Calculated properties

Formula; Space group; System; Method; Remark; Result; measured
BiHgOS; C2/m; -; r2SCAN+rVV10; -; formation energy from the elements -0.74 eV/atom; -
NaSmS2; P-3m1; -; vdW-DF-cx; -; formation energy from the elements -1.83 eV/atom; -
NiSnO3; R-3; -; DFT-r2SCAN; -; average volume per atom 11.1 Å³ per atom; -
LiTaN2; Fd-3m; -; DFT-r2SCAN; -; bulk modulus B_0 176 GPa; -
jacobsite (manganous ferrite); -; transition: Curie; r2SCAN linear response, Monte Carlo; -; T_C (linear response) 835 K; Curie temperature = 573 K (spinel, about 20% inverse)
InUNS2; P4/nmm; -; DFT-r2SCAN; the magnetic order is undecided; magnetic moment 0.33 μB per atom; -
Sr3SiO3; I-42m; -; DFT-r2SCAN; -; magnetic moment 0.00 μB per atom; -
cubic cesium calcium tribromide; -; -; r2SCAN+rVV10; -; "modulus of elasticity in shear 13.7 GPa; elastic modulus 35 GPa"; -
Cs2NaTlF6; Fm-3m; -; DFT-r2SCAN; -; "volumetric mass density 5.55 g/cm3; cohesive energy per atom 3.67 eV/atom"; -
PdGa5; I4/mcm; -; DFT-r2SCAN; -; bulk modulus B_0 87 GPa; -
Rb2PdBi2; Cmcm; -; r2SCAN+rVV10; -; bulk modulus B_0 18 GPa; -
NaZn4As3; P-3m1; -; DFT-r2SCAN; -; bulk modulus B_0 51 GPa; -